First-principles data

| formula | system | functional | remark | ²H quadrupole coupling constant C_Q [MHz] | electric field gradient asymmetry parameter |
|---|---|---|---|---|---|
| amorphous InGaZnO4 cooled from the melt at 270 K/ps | H atom (neighbours Zn at 1.69 Å (which has 3 O), In at 1.92 Å (5 O); nearest O at 2.84 and 2.90 Å) at an O vacancy holding one H (charge +1; as H on metal; the missing O was bonded to 1 In, 1 Ga and 2 Zn; nearest metals Zn at 1.6 Å, In at 2.2 Å, Zn at 2.6 Å, Ga at 3.1 Å and In at 3.4 Å) | LAK on r²SCAN geometries | such values missed their lab check, which had only other elements; a learned potential made the glass; includes a lasting rearrangement of the glass | 0.060 | 0.24 |